First-principles data

rhombohedral GaScO3 in R-3
functional: SCAN
remark: doubtful: it includes the strain energy of another functional's geometry
enthalpy of mixing ΔH_mix from the R-3 end members Sc2O3 and Ga2O3: 31.28 meV per atom